| formula | space group | functional | result | experiment |
|---|---|---|---|---|
| Au₂MoO₄ | P4₂/mcm | hybrid DFT (HSE06) | computed least direct gap 0.82 eV; computed band gap with spin-orbit coupling 0.73 eV | - |
| BaI2 | P42/mnm | hybrid DFT (HSE06) | computed least direct gap 4.86 eV; computed band gap with spin-orbit coupling 4.73 eV; density 3.79 g/cm³; energy above competing phases 41 meV/atom | BaI2 (Pnma): density 5.15 g/cm³ (printed as specific gravity) |